Computed values

| compound | system | functional | remark | result |
|---|---|---|---|---|
| a-Sc₄₀O₆₀ | interstitial Li atom (Liᵢ), site average, Fermi energy at the valence-band edge, relative to body-centred cubic lithium | r2SCAN | the same calculation in HSE06 failed its lab check; a learned potential made the glass | formation energy in charge state +1 -3.45 eV; formation energy in charge state 0 0.59 eV |
| a-Si₄₀N₄₀O₂₀ | Hf substituting for Si (HfSi), site-averaged, EF at VBM, referenced to hcp Hf and elemental Si | r2SCAN | the same calculation in HSE06 failed its lab check in oxides; a learned potential made the glass | formation energy in charge state +1 -0.68 eV; formation energy in charge state 0 -0.77 eV; formation energy in charge state -1 2.37 eV |
| glassy InGaZnO4 | point defect Pb_In, site-averaged, EF at VBM, μ from fcc Pb and tetragonal In | r2SCAN | the same calculation in HSE06 failed its lab check; a learned potential made the glass | formation energy in charge state +1 1.10 eV; formation energy in charge state 0 2.25 eV; formation energy in charge state -1 3.21 eV |
| a-La₄₀O₆₀ | N substituting for O (NO), average over sites, Fermi level at the valence band maximum, referenced to the N₂ and O₂ molecules | r2SCAN | the same calculation in HSE06 failed its lab check; a learned potential made the glass | formation energy in charge state +1 3.76 eV; formation energy in charge state 0 5.47 eV; formation energy in charge state -1 6.78 eV |